First-principles data

- Ga1 Ni6 W1 in P4/mmm, Al_Ga, substituted fraction x = 1/4: r2SCAN substitution energy -0.52 eV
- Ta2NbB6 in P-31m, Zr substituting for Ta, 1 in 6: HSE06 substitution energy -1.15 eV
- ordered PbS₀.₅Se₀.₅ in Pmmm, Cl_Se (site 2 of 2), substituted fraction x = 1/6: PBEsol substitution energy -0.27 eV
- As2 Sc3 Te1 in P6₃/mmc, P_Te, substituted fraction x = 1/8: r2SCAN+SOC (remark: doubtful: it includes the strain energy of another functional's geometry) substitution energy -0.01 eV
- As4 Ca2 Cu3 Mg1 in P-4m2, Ni_Cu (4-fold site), substituted fraction x = 1/12: r2SCAN+rVV10 (remark: doubtful: it includes the strain energy of another functional's geometry) substitution energy 0.27 eV
- scandium sesquisulfide in Fddd, Cu_Sc (site 2 of 2), substituted fraction x = 1/16: r2SCAN+D3(BJ)-ATM substitution energy 6.82 eV
- HfO2 in P42/nmc, Re substituting for Hf, 1 in 16: LDA (remark: doubtful: it includes the strain energy of another functional's geometry) substitution energy 8.62 eV
- Zr6InAl in Pm-3, Ge substituting for Al, 1 in 4: PBEsol substitution energy -0.55 eV
- tantalum monoboride in Cmcm, vanadium substitutional on tantalum, substituted fraction x = 1/14: PBEsol substitution energy 0.26 eV
- Al1 C1 Ti3 in R-3m, Cr_Al, substituted fraction x = 1/7: PBEsol substitution energy 2.19 eV
- Ni1 Pt2 Ta1 in Pmmn, Ti_Ta, substituted fraction x = 1/8: BEEF-vdW (remark: doubtful: it includes the strain energy of another functional's geometry) substitution energy -0.40 eV
- P2 Pd7 Sn1 in Fmmm, Zn_Pd (12-fold site), substituted fraction x = 1/21: r2SCAN substitution energy 1.03 eV
- Sr2AlNbO6 in Fm-3m, Ir substituting for Al, 1 in 4: LDA (remark: doubtful: it includes the strain energy of another functional's geometry) substitution energy 6.81 eV
- Au1 Cu3 in P6₃/mmc, Co_Cu, substituted fraction x = 1/18: BEEF-vdW (remark: doubtful: it includes the strain energy of another functional's geometry) substitution energy 0.66 eV
- Ba3Al5 in P63/mmc, Ga substituting for Al (3-fold site), 1 in 20: PET-OMat-S (machine-learned potential) substitution energy -0.39 eV
- Ca2MnI6, Br substituting for I in a sheet, 1 in 24: HSE06 substitution energy -0.55 eV
- hexagonal MnCoGe in P6₃/mmc, Ir_Co, substituted fraction x = 1/12: r2SCAN substitution energy -0.26 eV
- ordered Sn₀.₇₅Ge₀.₂₅O₂ in Pmmm, F_O (site 4 of 4), substituted fraction x = 1/16: PBEsol substitution energy 0.38 eV
- dicalcium stannate in Pbam, Zr_Ca, substituted fraction x = 1/8: TM (remark: doubtful: it includes the strain energy of another functional's geometry) substitution energy 1.08 eV
- Na2TlInS4 in P2/m, Zn substituting for Tl, 1 in 4: PBEsol substitution energy 0.12 eV
- NiAs-type TiSe in P63/mmc, Cr substituting for Ti, 1 in 18: r2SCAN+rVV10 (remark: doubtful: the cells may be in different spin or electronic states, so their differences needn't come from the stated change) substitution energy 0.81 eV
- Sc2 Si1 Te1 in R-3m, As_Si, substituted fraction x = 1/7: optB88-vdW (remark: doubtful: it includes the strain energy of another functional's geometry) substitution energy -1.79 eV
- Co2 In1 Mn1 N1 in P2/m, Sn_In, substituted fraction x = 1/6: PBEsol (remark: not the ground state; doubtful) substitution energy -0.54 eV
- VNi in Pnma, Nb substituting for V (10-fold site), 1 in 16: r2SCAN substitution energy 0.10 eV